Computed values

Within r2SCAN+rVV10, a surface In atom (bonded to 3 As, and to I of the adsorbate; 0.3 Å below the adsorbate-free surface's top heavy atom) beside reacted SiH2I2 (split into H2ISi (on As) and I (on In)) on bare In0.5Ga0.5As(110) (coverage 0.69 per nm²) (remark: the alloy is an ordered stand-in; other products may be lower) is found to have a min. In-As bond distance of 2.60 Å, a maximum In–As bond length of 2.75 Å and a surface–adsorbate In–I bond length of 2.73 Å.